Simulation summary

[r2SCAN] Hf3GeO8 (I-42m): net spin moment = 0.00 μB per atom
[r2SCAN] Ga2 Ge1 Mo1 Zn1 (No. 12): net spin moment = 0.00 μB per atom
[r2SCAN] Ag1 Br2 Cl1 Cs4 (No. 123): net spin moment = 0.00 μB per atom
[r2SCAN] ordered Sn0.5Si0.5Te (No. 8): net spin moment = 0.00 μB per atom
[r2SCAN] La4 Nb4 O27 W5 (No. 123) (remark: the magnetic order is undecided): net spin moment = 0.04 μB per atom
[r2SCAN] Li3Mn3Sn2 (Cmmm): net spin moment = 0.00 μB per atom
[r2SCAN] Ba1 C1 Ca1 N2 O3 Si1 (No. 9): net spin moment = 0.00 μB per atom
[HSE06] Lu1 Na1 O2 (No. 166): net spin moment = 0.00 μB per atom
[vdW-DF-cx] Hf1 Nb4 S18 Ti1 (No. 6): net spin moment = 0.00 μB per atom
[PBEsol] Sc3 Sr1 Te6 (No. 12): net spin moment = 0.00 μB per atom
[r2SCAN] Ga12 Li4 Mg1 Zn12 (No. 217): net spin moment = 0.00 μB per atom
[r2SCAN] N1 O1 W1 (No. 14): net spin moment = 0.00 μB per atom
[r2SCAN] Fe7 Ti6 (No. 148) (remark: the magnetic order is undecided): net spin moment = 0.20 μB per atom
[r2SCAN] chalcopyrite cadmium tin phosphide (No. 122): net spin moment = 0.00 μB per atom
[r2SCAN] Ir3Sn2Ge (P-62m): net spin moment = 0.00 μB per atom
[r2SCAN] Ca2BeN2 (I4/mmm): net spin moment = 0.00 μB per atom
[r2SCAN+rVV10] ordered PaSb0.5As0.5 (No. 166): net spin moment = 0.00 μB per atom
[r2SCAN] ZnAl3GeN5 (C2221): net spin moment = 0.00 μB per atom
[r2SCAN+rVV10] Na1 Pr1 S3 Sn1 (No. 156) (remark: 4f moments left out): net spin moment = 0.00 μB per atom
[r2SCAN] Ba1 Bi1 Cd1 Mg1 Sb1 (No. 10): net spin moment = 0.00 μB per atom
[r2SCAN+U] Cr1 Ni6 O8 (No. 225) (remark: the magnetic order is undecided): net spin moment = 0.13 μB per atom
[HSE06] Ir3 Rh1 S6 (No. 2): net spin moment = 0.00 μB per atom
[r2SCAN+rVV10] Hg1 K2 Te1 (No. 225): net spin moment = 0.00 μB per atom
[r2SCAN] Na2ZnSnGe4 (Cc): net spin moment = 0.00 μB per atom